At the PET-MAD-S 1.6 (machine-learned potential) level, tetragonal NaK2Cl3 (I4/mmm) shows a volume of 28.3 Å^3/atom.

According to PET-OMat-S (machine-learned potential), tetragonal AgGaSn2 (P4/mmm) has a volume of 23.0 Å^3/atom.

According to PET-OMAD-S (machine-learned potential), hexagonal BaIr (P63/mmc) has a volume of 29.2 Å^3/atom.

At the DFT (r2SCAN) level, Hf2Rh6C (Fm-3m) shows a volume of 14.1 Å^3/atom.